Crystal, Symmetry, Functional, Result
Y3Mg3NiPt2, P-62m, r²SCAN, DOS at the Fermi level (SOC included) 0.79 per eV per atom; E_coh with spin-orbit coupling 4.33 eV per atom
Sr₂Cu₂Al₃ intermetallic, C2/m, r²SCAN, σ_abs/V for a small spherical nanoparticle in water at λ = 400–700 nm 19 μm²/μm³; σ_abs/V for a small spherical nanoparticle in water at λ = 700–1350 nm 6.6 μm²/μm³